First-principles data

Bi1 La1 Rh1 (space group Pnma) was studied in r²SCAN, where its absorption of a small sphere in water (400 to 700 nm) equals 12 μm²/μm³ and its absorption of a small sphere in water (700 to 1350 nm) equals 6.7 μm²/μm³. S6 Y5 (space group C2/m) was studied in r²SCAN, where its energy of formation equals -2.4 eV/atom. ordered NaI0.2Cl0.8 (space group I4/m) was studied in r2SCAN+rVV10, where its distance to the next valence band equals 0.00 eV. Within r²SCAN, Cl2 O2 Pm1 Sm1 (space group P4mm) is found to have an energy of formation of -3.4 eV/atom.